Calculations on hexagonal ZrWGe (P-62m) with PET-OMAD-S (machine-learned potential) yield a lowest Γ-point phonon frequency excluding acoustic modes (imaginary reported as negative) of 108.9 cm-1.